Crystal; Symmetry; System; Method; Remark; Result
DyAgO2; R-3m; temperature: 300, mass of: Dy, mass: 45.0; Boltzmann equation in r²SCAN, with Dy's mass set to 45; -; "r2SCAN Boltzmann-transport lattice thermal conductivity κ_lat at 300 K, averaged over x, y and z, with the mass of one element artificially changed 16.54 W/mK; r2SCAN Boltzmann-transport lattice thermal conductivity κl along the best-conducting direction at 300 K after mass substitution on one element 18.72 W/mK; lattice thermal conductivity along the least conductive direction at 300 K (BTE, r2SCAN, one element's atomic mass modified) 15.45 W/mK; lattice thermal conductivity anisotropy κ_max/κ_min at 300 K with one element's mass changed (BTE, r2SCAN) 1.21; isotopically pure average lattice thermal conductivity at 300 K (r2SCAN, BTE, one element's mass changed) 16.66 W/mK; mean relative phonon linewidth at 300 K (BTE, r2SCAN, one element's mass changed) 2.07 %"
double perovskite Ba2ScNbO6; Fm-3m; temperature: 300, mass of: Nb, mass: 183.8; Boltzmann equation in r²SCAN, with Nb's mass set to 183.8; -; "r2SCAN Boltzmann-transport lattice thermal conductivity κ_lat at 300 K, averaged over x, y and z, with the mass of one element artificially changed 6.80 W/mK; r2SCAN Boltzmann-transport lattice thermal conductivity κl along the best-conducting direction at 300 K after mass substitution on one element 6.80 W/mK; lattice thermal conductivity along the least conductive direction at 300 K (BTE, r2SCAN, one element's atomic mass modified) 6.80 W/mK; lattice thermal conductivity anisotropy κ_max/κ_min at 300 K with one element's mass changed (BTE, r2SCAN) 1.00; isotopically pure average lattice thermal conductivity at 300 K (r2SCAN, BTE, one element's mass changed) 6.83 W/mK; mean relative phonon linewidth at 300 K (BTE, r2SCAN, one element's mass changed) 1.99 %"
Gd5Y3O12; I212121; temperature: 300, mass of: Y, mass: 157.2; Boltzmann equation in r²SCAN, with Y's mass set to 157.2; without scattering by spins; "r2SCAN Boltzmann-transport lattice thermal conductivity κ_lat at 300 K, averaged over x, y and z, with the mass of one element artificially changed 10.92 W/mK; r2SCAN Boltzmann-transport lattice thermal conductivity κl along the best-conducting direction at 300 K after mass substitution on one element 11.05 W/mK; lattice thermal conductivity along the least conductive direction at 300 K (BTE, r2SCAN, one element's atomic mass modified) 10.81 W/mK; lattice thermal conductivity anisotropy κ_max/κ_min at 300 K with one element's mass changed (BTE, r2SCAN) 1.02; isotopically pure average lattice thermal conductivity at 300 K (r2SCAN, BTE, one element's mass changed) 10.98 W/mK; κL along a at 300 K (BTE, r2SCAN, one element's mass modified) 11.05 W/mK"
Mg2HgSe3; Cc; temperature: 300, mass of: Hg, mass: 112.4; Boltzmann equation in r²SCAN+rVV10, with Hg's mass set to 112.4; -; "r2SCAN Boltzmann-transport lattice thermal conductivity κ_lat at 300 K, averaged over x, y and z, with the mass of one element artificially changed 1.62 W/mK; r2SCAN Boltzmann-transport lattice thermal conductivity κl along the best-conducting direction at 300 K after mass substitution on one element 1.82 W/mK; lattice thermal conductivity along the least conductive direction at 300 K (BTE, r2SCAN, one element's atomic mass modified) 1.47 W/mK; lattice thermal conductivity anisotropy κ_max/κ_min at 300 K with one element's mass changed (BTE, r2SCAN) 1.24; isotopically pure average lattice thermal conductivity at 300 K (r2SCAN, BTE, one element's mass changed) 1.64 W/mK; mean relative phonon linewidth at 300 K (BTE, r2SCAN, one element's mass changed) 2.50 %"
Li2CN2; I4/mmm; temperature: 300, grain: 20, mass of: Li, mass: 20.0; Boltzmann equation in r²SCAN, with Li's mass set to 20; -; "r2SCAN Boltzmann-transport lattice thermal conductivity κ_lat at 300 K, averaged over x, y and z, with the mass of one element artificially changed 12.03 W/mK; r2SCAN Boltzmann-transport lattice thermal conductivity κl along the best-conducting direction at 300 K after mass substitution on one element 12.88 W/mK; lattice thermal conductivity along the least conductive direction at 300 K (BTE, r2SCAN, one element's atomic mass modified) 10.34 W/mK; lattice thermal conductivity anisotropy κ_max/κ_min at 300 K with one element's mass changed (BTE, r2SCAN) 1.24; isotopically pure average lattice thermal conductivity at 300 K (r2SCAN, BTE, one element's mass changed) 12.54 W/mK; mean relative phonon linewidth at 300 K (BTE, r2SCAN, one element's mass changed) 1.50 %"
Cd2Sn2Bi3P; C2; temperature: 300, mass of: Bi, mass: 121.8; Boltzmann equation in r²SCAN+rVV10, with Bi's mass set to 121.8; "without scattering by electrons; metallic, and in good metals electrons carry most of the heat; the lattice part leaves out scattering by electrons, so may be too high"; "r2SCAN Boltzmann-transport lattice thermal conductivity κ_lat at 300 K, averaged over x, y and z, with the mass of one element artificially changed 1.17 W/mK; r2SCAN Boltzmann-transport lattice thermal conductivity κl along the best-conducting direction at 300 K after mass substitution on one element 1.26 W/mK; lattice thermal conductivity along the least conductive direction at 300 K (BTE, r2SCAN, one element's atomic mass modified) 1.05 W/mK; lattice thermal conductivity anisotropy κ_max/κ_min at 300 K with one element's mass changed (BTE, r2SCAN) 1.20; isotopically pure average lattice thermal conductivity at 300 K (r2SCAN, BTE, one element's mass changed) 1.17 W/mK; κL along a at 300 K (BTE, r2SCAN, one element's mass modified) 1.12 W/mK"
Ga2BiAs; I-42d; temperature: 300, mass of: Bi, mass: 121.8; Boltzmann equation in r²SCAN+rVV10, with Bi's mass set to 121.8; without scattering by electrons; "r2SCAN Boltzmann-transport lattice thermal conductivity κ_lat at 300 K, averaged over x, y and z, with the mass of one element artificially changed 14.02 W/mK; r2SCAN Boltzmann-transport lattice thermal conductivity κl along the best-conducting direction at 300 K after mass substitution on one element 14.41 W/mK; lattice thermal conductivity along the least conductive direction at 300 K (BTE, r2SCAN, one element's atomic mass modified) 13.22 W/mK; lattice thermal conductivity anisotropy κ_max/κ_min at 300 K with one element's mass changed (BTE, r2SCAN) 1.09; isotopically pure average lattice thermal conductivity at 300 K (r2SCAN, BTE, one element's mass changed) 14.14 W/mK; κL along a at 300 K (BTE, r2SCAN, one element's mass modified) 14.41 W/mK"
BiAlO3; Pcca; temperature: 300, mass of: Al, mass: 69.7; Boltzmann equation in r²SCAN, with Al's mass set to 69.7; -; "r2SCAN Boltzmann-transport lattice thermal conductivity κ_lat at 300 K, averaged over x, y and z, with the mass of one element artificially changed 4.12 W/mK; r2SCAN Boltzmann-transport lattice thermal conductivity κl along the best-conducting direction at 300 K after mass substitution on one element 5.46 W/mK; lattice thermal conductivity along the least conductive direction at 300 K (BTE, r2SCAN, one element's atomic mass modified) 2.61 W/mK; lattice thermal conductivity anisotropy κ_max/κ_min at 300 K with one element's mass changed (BTE, r2SCAN) 2.09; isotopically pure average lattice thermal conductivity at 300 K (r2SCAN, BTE, one element's mass changed) 4.13 W/mK; mean relative phonon linewidth at 300 K (BTE, r2SCAN, one element's mass changed) 2.03 %"
NdPtI; P-3m1; temperature: 300, mass of: Pt, mass: 58.7; Boltzmann equation in r²SCAN+rVV10, with Pt's mass set to 58.7; -; "r2SCAN Boltzmann-transport lattice thermal conductivity κ_lat at 300 K, averaged over x, y and z, with the mass of one element artificially changed 1.93 W/mK; r2SCAN Boltzmann-transport lattice thermal conductivity κl along the best-conducting direction at 300 K after mass substitution on one element 2.59 W/mK; lattice thermal conductivity along the least conductive direction at 300 K (BTE, r2SCAN, one element's atomic mass modified) 0.61 W/mK; lattice thermal conductivity anisotropy κ_max/κ_min at 300 K with one element's mass changed (BTE, r2SCAN) 4.23; isotopically pure average lattice thermal conductivity at 300 K (r2SCAN, BTE, one element's mass changed) 1.94 W/mK; mean relative phonon linewidth at 300 K (BTE, r2SCAN, one element's mass changed) 2.60 %"
Cu2HgSiTe2S2; C2; temperature: 300, mass of: Hg, mass: 65.4; Boltzmann equation in r²SCAN, with Hg's mass set to 65.4; -; "r2SCAN Boltzmann-transport lattice thermal conductivity κ_lat at 300 K, averaged over x, y and z, with the mass of one element artificially changed 2.28 W/mK; r2SCAN Boltzmann-transport lattice thermal conductivity κl along the best-conducting direction at 300 K after mass substitution on one element 2.48 W/mK; lattice thermal conductivity along the least conductive direction at 300 K (BTE, r2SCAN, one element's atomic mass modified) 1.91 W/mK; lattice thermal conductivity anisotropy κ_max/κ_min at 300 K with one element's mass changed (BTE, r2SCAN) 1.30; isotopically pure average lattice thermal conductivity at 300 K (r2SCAN, BTE, one element's mass changed) 2.29 W/mK; mean relative phonon linewidth at 300 K (BTE, r2SCAN, one element's mass changed) 3.59 %"
Sc2GeSe; I41/amd; temperature: 300, mass of: Se, mass: 32.0; Boltzmann equation in r²SCAN, with Se's mass set to 32; "without scattering by electrons; metallic, and in good metals electrons carry most of the heat; the lattice part leaves out scattering by electrons, so may be too high"; "r2SCAN Boltzmann-transport lattice thermal conductivity κ_lat at 300 K, averaged over x, y and z, with the mass of one element artificially changed 21.89 W/mK; r2SCAN Boltzmann-transport lattice thermal conductivity κl along the best-conducting direction at 300 K after mass substitution on one element 24.99 W/mK; lattice thermal conductivity along the least conductive direction at 300 K (BTE, r2SCAN, one element's atomic mass modified) 15.69 W/mK; lattice thermal conductivity anisotropy κ_max/κ_min at 300 K with one element's mass changed (BTE, r2SCAN) 1.59; isotopically pure average lattice thermal conductivity at 300 K (r2SCAN, BTE, one element's mass changed) 23.28 W/mK; κL along a at 300 K (BTE, r2SCAN, one element's mass modified) 24.99 W/mK"
Cd3Te2S; Cc; temperature: 300, mass of: S, mass: 127.6; Boltzmann equation in r²SCAN, with S's mass set to 127.6; -; "r2SCAN Boltzmann-transport lattice thermal conductivity κ_lat at 300 K, averaged over x, y and z, with the mass of one element artificially changed 3.96 W/mK; r2SCAN Boltzmann-transport lattice thermal conductivity κl along the best-conducting direction at 300 K after mass substitution on one element 4.11 W/mK; lattice thermal conductivity along the least conductive direction at 300 K (BTE, r2SCAN, one element's atomic mass modified) 3.85 W/mK; lattice thermal conductivity anisotropy κ_max/κ_min at 300 K with one element's mass changed (BTE, r2SCAN) 1.07; isotopically pure average lattice thermal conductivity at 300 K (r2SCAN, BTE, one element's mass changed) 3.99 W/mK; mean relative phonon linewidth at 300 K (BTE, r2SCAN, one element's mass changed) 2.22 %"
TiSiO4; I41/amd; temperature: 300, mass of: Ti, mass: 178.5; Boltzmann equation in r²SCAN, with Ti's mass set to 178.5; -; "r2SCAN Boltzmann-transport lattice thermal conductivity κ_lat at 300 K, averaged over x, y and z, with the mass of one element artificially changed 7.30 W/mK; r2SCAN Boltzmann-transport lattice thermal conductivity κl along the best-conducting direction at 300 K after mass substitution on one element 7.42 W/mK; lattice thermal conductivity along the least conductive direction at 300 K (BTE, r2SCAN, one element's atomic mass modified) 7.07 W/mK; lattice thermal conductivity anisotropy κ_max/κ_min at 300 K with one element's mass changed (BTE, r2SCAN) 1.05; isotopically pure average lattice thermal conductivity at 300 K (r2SCAN, BTE, one element's mass changed) 7.38 W/mK; mean relative phonon linewidth at 300 K (BTE, r2SCAN, one element's mass changed) 2.17 %"
spinel CoCr2O4; Fd-3m; temperature: 300, mass of: Cr, mass: 27.0; Boltzmann equation in r²SCAN, with Cr's mass set to 27; without scattering by spins; "r2SCAN Boltzmann-transport lattice thermal conductivity κ_lat at 300 K, averaged over x, y and z, with the mass of one element artificially changed 47.47 W/mK; r2SCAN Boltzmann-transport lattice thermal conductivity κl along the best-conducting direction at 300 K after mass substitution on one element 47.47 W/mK; lattice thermal conductivity along the least conductive direction at 300 K (BTE, r2SCAN, one element's atomic mass modified) 47.47 W/mK; lattice thermal conductivity anisotropy κ_max/κ_min at 300 K with one element's mass changed (BTE, r2SCAN) 1.00; isotopically pure average lattice thermal conductivity at 300 K (r2SCAN, BTE, one element's mass changed) 47.67 W/mK; κL along a at 300 K (BTE, r2SCAN, one element's mass modified) 47.47 W/mK"
MgAl2O4 spinel; -; temperature: 300, grain: 20, mass of: Al, mass: 69.7; Boltzmann equation in r²SCAN, with Al's mass set to 69.7; -; "r2SCAN Boltzmann-transport lattice thermal conductivity κ_lat at 300 K, averaged over x, y and z, with the mass of one element artificially changed 28.67 W/mK; r2SCAN Boltzmann-transport lattice thermal conductivity κl along the best-conducting direction at 300 K after mass substitution on one element 28.67 W/mK; lattice thermal conductivity along the least conductive direction at 300 K (BTE, r2SCAN, one element's atomic mass modified) 28.67 W/mK; lattice thermal conductivity anisotropy κ_max/κ_min at 300 K with one element's mass changed (BTE, r2SCAN) 1.00; isotopically pure average lattice thermal conductivity at 300 K (r2SCAN, BTE, one element's mass changed) 28.84 W/mK; mean relative phonon linewidth at 300 K (BTE, r2SCAN, one element's mass changed) 1.10 %"
Ruddlesden–Popper Sr3Ti2O7; -; temperature: 300, mass of: Ti, mass: 118.7; Boltzmann equation in r²SCAN, with Ti's mass set to 118.7; -; "r2SCAN Boltzmann-transport lattice thermal conductivity κ_lat at 300 K, averaged over x, y and z, with the mass of one element artificially changed 4.26 W/mK; r2SCAN Boltzmann-transport lattice thermal conductivity κl along the best-conducting direction at 300 K after mass substitution on one element 5.01 W/mK; lattice thermal conductivity along the least conductive direction at 300 K (BTE, r2SCAN, one element's atomic mass modified) 2.75 W/mK; lattice thermal conductivity anisotropy κ_max/κ_min at 300 K with one element's mass changed (BTE, r2SCAN) 1.82; isotopically pure average lattice thermal conductivity at 300 K (r2SCAN, BTE, one element's mass changed) 4.27 W/mK; mean relative phonon linewidth at 300 K (BTE, r2SCAN, one element's mass changed) 3.76 %"